First-principles data

CoGaGe [F-43m, No. 216]; r²SCAN; heat of formation -0.06 eV per atom
CuNb2Se6 [C2/m, No. 12]; r2SCAN+rVV10; heat of formation -0.70 eV per atom
CoRhPt6 [P4/mmm, No. 123]; r²SCAN; heat of formation -0.07 eV per atom
LaPt [Cmcm, No. 63]; r²SCAN; heat of formation -1.27 eV per atom [measured: formation enthalpy = -199 kJ/mol, or -1.03 eV/atom (298 K, high temperature calorimetry)]
HfMnP [P-62m, No. 189]; r²SCAN; heat of formation -1.00 eV per atom
Ti5NbIr6 [Immm, No. 71]; r²SCAN; heat of formation -0.93 eV per atom
CeAmS3 [Pnma]; r²SCAN; heat of formation -2.21 eV per atom
C14H14O2 [P-1, No. 2]; r2SCAN+rVV10; heat of formation -0.16 eV per atom
GdAg3Br6 [C2, No. 5]; r2SCAN+rVV10; heat of formation -1.08 eV per atom
NaNpSe2 [R-3m, No. 166]; r2SCAN+rVV10; heat of formation -1.74 eV per atom
Ba5PtSb2 [Pnma, No. 62]; r2SCAN+rVV10; heat of formation -1.08 eV per atom
La3Cu2Sn7 [Cmmm]; r²SCAN; heat of formation -0.56 eV per atom
Fe15Si [Pm-3m, No. 221]; r²SCAN; heat of formation -0.07 eV per atom
Sr2NiTeO6 [P21/c]; r2SCAN+U; heat of formation -2.23 eV per atom
Li4CuI5 [R3m]; r2SCAN+rVV10; heat of formation -1.11 eV per atom
PdAuZnGa [F-43m, No. 216]; r²SCAN; heat of formation -0.36 eV per atom